With HSE06 on r2SCAN geometries, we obtain for an O atom (bonded to 3 Ga; 3.45 Å from the defect) at an O vacancy holding one H (charge -1; as H on metal; the missing O was bonded to 2 Ga and 1 Zn; nearest metals Ga at 1.6 Å, Zn at 1.8 Å, Ga at 3.1 Å, Zn at 3.4 Å and Ga at 3.5 Å) in Ga-Zn-O in the amorphous phase (Ga:Zn at. ratio 2:1) (remark: such values missed their lab check; a learned potential made the glass; metals trap two of the electrons) a ¹⁷O quadrupolar coupling constant C_Q of 6.07 MHz. Calculations on an O atom (bonded to 3 Ga at 1.81 to 1.95 Å) in In-Ga-O in the amorphous phase (In:Ga at. ratio 1:5) (non-defective cell, melt-quench realization 4) with LAK on r2SCAN geometries (remark: such values missed their lab check; a learned potential made the glass) yield a ¹⁷O quadrupolar coupling constant C_Q of 4.56 MHz. Calculations on an O atom (bonded to 3 Ga; 2.84 Å from the defect) at an O vacancy with one H 2.0 Å away (charge -1; as H on metal; the missing O was bonded to 3 Ga; the metals nearest to the vacant site are Ga at 1.2 Å, Ga at 1.5 Å, Ga at 2.9 Å, Ga at 3.3 Å and Ga at 3.5 Å) in Ga-Zn-O in the amorphous phase (Ga:Zn at. ratio 5:1) with r2SCAN meta-GGA (remark: such values missed their lab check; a learned potential made the glass; metals trap two of the electrons; includes a lasting rearrangement of the glass) yield a ¹⁷O quadrupolar coupling constant C_Q of 5.78 MHz and a quadrupole asymmetry parameter η of 0.49. Calculations on an O atom (bonded to 1 In and 2 Ga; to 2 In and 2 Ga without the defect; 3.48 Å from the defect) at interstitial H (charge +1; as a hydroxyl; nearest metals Ga at 2.5 Å, In at 2.6 Å, Ga at 2.7 Å, In at 2.9 Å and Ga at 2.9 Å) in amorphous oxide with a metal composition of In:Ga:Zn = 2:3:1 with LAK on r2SCAN geometries (remark: such values missed their lab check; a learned potential made the glass) yield a ¹⁷O quadrupolar coupling constant C_Q of -2.46 MHz. Calculations on an O atom (bonded to 1 In and 2 Zn; to 2 In and 2 Zn without the defect; 2.96 Å from the defect) at an O vacancy holding two H (charge 0; as two H on metals; the missing O was bonded to 4 In; nearest metals In at 2.1 Å, In at 2.3 Å, In at 2.4 Å, In at 2.8 Å and Zn at 3.7 Å) in In-Zn-O in the amorphous phase (In:Zn at. ratio 2:1) with HSE06 on r2SCAN geometries (remark: such values missed their lab check; a learned potential made the glass; the sign means little, as η is near 1) yield a ¹⁷O quadrupolar coupling constant C_Q of 2.85 MHz. Calculations on an O atom (bonded to 3 Ga at 1.81 to 2.16 Å) in amorphous Ga2O3 (defect-free, quenched sample 7) with r2SCAN with semicore states (remark: such values missed their lab check; a learned potential made the glass) yield a ¹⁷O quadrupolar coupling constant C_Q of 5.70 MHz. With LAK on r2SCAN geometries, we obtain for an O atom (bonded to 3 In and 1 Ga; 2.60 Å from the defect) at an O vacancy holding one H (charge +1; as H on metal; the missing O was bonded to 1 In, 2 Ga and 1 Zn; nearest metals Ga at 1.8 Å, In at 2.0 Å, Ga at 2.6 Å, Zn at 3.1 Å and Ga at 3.2 Å) in amorphous In-Ga-Zn oxide (In:Ga:Zn = 3:2:1) (remark: such values missed their lab check; a learned potential made the glass) a ¹⁷O quadrupolar coupling constant C_Q of 1.64 MHz. With LAK on r2SCAN geometries, we obtain for an O atom (bonded to 4 Zn at 1.91 to 2.05 Å) in amorphous In-Zn oxide (In:Zn = 1:5) (defect-free, quenched sample 4) (remark: such values missed their lab check; a learned potential made the glass) a ¹⁷O quadrupolar coupling constant C_Q of 1.66 MHz. Calculations on an O atom (bonded to 2 In and 1 Ga; 3.29 Å from the defect) at an O vacancy holding one H (charge +1; as H on metal; the missing O was bonded to 3 In and 1 Zn; nearest metals In at 2.2 Å, In at 2.3 Å, Zn at 2.7 Å, In at 2.7 Å and Zn at 3.6 Å) in amorphous oxide with a metal composition of In:Ga:Zn = 10:1:1 with r2SCAN meta-GGA (remark: such values missed their lab check; a learned potential made the glass) yield a ¹⁷O quadrupolar coupling constant C_Q of 4.52 MHz and a quadrupole asymmetry parameter η of 0.48. Calculations on an O atom (bonded to 2 In and 2 Zn; 2.64 Å from the defect) at interstitial H (charge -1; as H on metal; nearest metals In at 1.8 Å, Zn at 1.9 Å, Zn at 2.1 Å, In at 2.9 Å and In at 2.9 Å) in amorphous In-Zn oxide (In:Zn = 1:2) with r2SCAN meta-GGA (remark: such values missed their lab check; a learned potential made the glass; usually not the lowest form at this charge) yield a ¹⁷O quadrupolar coupling constant C_Q of -2.92 MHz and a quadrupole asymmetry parameter η of 0.22. Calculations on an O atom (bonded to 2 Ga and 1 Zn; 2.65 Å from the defect) at an O vacancy holding two H (charge 0; as two H on metals; the missing O was bonded to 2 Ga and 1 Zn; nearest metals Ga at 1.8 Å, Ga at 1.9 Å, Zn at 2.5 Å, Ga at 2.6 Å and Zn at 3.2 Å) in amorphous oxide with a metal composition of In:Ga:Zn = 1:3:6 with LAK on r2SCAN geometries (remark: such values missed their lab check; a learned potential made the glass) yield a ¹⁷O quadrupolar coupling constant C_Q of 4.96 MHz. With r2SCAN meta-GGA, we obtain for an O atom (bonded to 2 In and 2 Ga; to 2 In and 1 Ga without the defect; 3.14 Å from the defect) at interstitial H (charge -1; as a hydroxyl; nearest metals Ga at 2.4 Å, In at 2.5 Å, In at 2.7 Å, In at 2.7 Å and In at 2.8 Å) in In-Ga-O in the amorphous phase (In:Ga at. ratio 2:1) (remark: such values missed their lab check; a learned potential made the glass; metals trap two of the electrons, and in HSE06 such forms are almost never as stable as charge +1; the sign means little, as η is near 1) a ¹⁷O quadrupolar coupling constant C_Q of 3.32 MHz and a quadrupole asymmetry parameter η of 0.95. Calculations on an O atom (bonded to 3 In and 1 Zn at 1.97 to 2.25 Å) in amorphous oxide with a metal composition of In:Ga:Zn = 2:1:3 (non-defective cell, melt-quench realization 4) with r2SCAN with semicore states (remark: such values missed their lab check; a learned potential made the glass) yield a ¹⁷O quadrupolar coupling constant C_Q of -2.43 MHz. With LAK on r2SCAN geometries, we obtain for an O atom (bonded to 4 In; 3.25 Å from the defect) at interstitial H (charge +1; as a hydroxyl; nearest metals Ga at 2.3 Å, In at 2.4 Å, In at 2.6 Å, Ga at 2.7 Å and In at 2.9 Å) in In-Ga-O in the amorphous phase (In:Ga at. ratio 1:2) (remark: such values missed their lab check; a learned potential made the glass) a ¹⁷O quadrupolar coupling constant C_Q of -2.82 MHz. Calculations on an O atom (bonded to 3 Ga; 3.63 Å from the defect) at interstitial H (charge -1; as a hydroxyl; nearest metals Ga at 2.4 Å, Zn at 2.5 Å, In at 2.6 Å, Zn at 2.8 Å and Zn at 2.8 Å) in amorphous oxide with a metal composition of In:Ga:Zn = 1:3:2 with LAK on r2SCAN geometries (remark: such values missed their lab check; a learned potential made the glass; metals trap two of the electrons, and in HSE06 such forms are almost never as stable as charge +1) yield a ¹⁷O quadrupolar coupling constant C_Q of 4.24 MHz. Calculations on an O atom (bonded to 2 In and 1 Zn at 1.89 to 2.12 Å) in In-Zn-O in the amorphous phase (In:Zn at. ratio 1:1) (non-defective cell, melt-quench realization 6) with r2SCAN with semicore states (remark: such values missed their lab check; a learned potential made the glass) yield a ¹⁷O quadrupolar coupling constant C_Q of 4.00 MHz.